{"compound": "CeGd3O4", "space_group": "Amm2, #38", "system": "at 15 GPa", "method": "HSE06 hybrid DFT", "calculated band gap [eV]": 0.00}
{"compound": "2H-zinc monoselenide", "system": "+1.5% biaxial strain in the (0001) plane", "method": "PBE+D3(BJ)", "calculated band gap [eV]": 1.30, "experimental value": "unstrained ZnSe (wurtzite, P63mc): band gap 2.8 eV (0 K, direct)"}
{"compound": "ZnCdS2", "space_group": "P3m1, #156", "method": "GW (G0W0@PBEsol)", "calculated band gap [eV]": 2.37}
{"compound": "rock-salt scandium(III) nitride", "system": "-2.4% uniaxial strain along [110], other dimensions held", "method": "DFT-LDA", "calculated band gap [eV]": 0.00, "experimental value": "unstrained ScN (Fm-3m): band gap 0.9 eV"}